Ta₃W₃N₄ in P4mm by r²SCAN+SOC → mean density of states in a window of roughly ±0.2 eV centred on E_F 0.276 states/eV per atom
Al₅NP₃As in Imm2 by PBEsol → shear modulus (VRH average) 48.43 GPa, isotropic Young's modulus in the Voigt–Reuss–Hill (VRH) scheme 124.2 GPa, ν_VRH 0.282, Vickers hardness H_V from an empirical formula 7.314 GPa, longitudinal wave speed c_L in a polycrystal 7.456 km/s
CaIn₂Si₂ in P3̄m1 by PBEsol → mean density of states in a window of roughly ±0.2 eV centred on E_F 0.152 states/eV per atom, shear modulus (VRH average) 30.12 GPa, isotropic Young's modulus in the Voigt–Reuss–Hill (VRH) scheme 75.97 GPa, elastic constant C11 109.6 GPa, elastic constant C12 40.67 GPa, elastic constant C13 30.32 GPa
Pb₅SnTe₆ in C2/m, +2.25% biaxial strain in the (100) plane by N12 → cell volume per atom 34.4 Å3/atom
Ca₃Mg₃Ga₂ in P6̄2m by PET-OMAD-S (machine-learned potential) → cell volume per atom 26.1 Å3/atom
MoNi2 in Cmcm by SevenNet-l3i5 (machine-learned potential) → shear modulus (VRH average) 53.38 GPa, isotropic Young's modulus in the Voigt–Reuss–Hill (VRH) scheme 149.2 GPa, ν_VRH 0.397, longitudinal wave speed c_L in a polycrystal 5.741 km/s, S-wave velocity of the polycrystalline material 2.372 km/s, θ_D^el 344.8 K
Ba₂P in I4/mmm by r²SCAN+SOC → cell volume per atom 35.9 Å3/atom
Ge₂In₂Te₅ in P3̄m1 by HISS → mean density of states in a window of roughly ±0.2 eV centred on E_F 0.183 states/eV per atom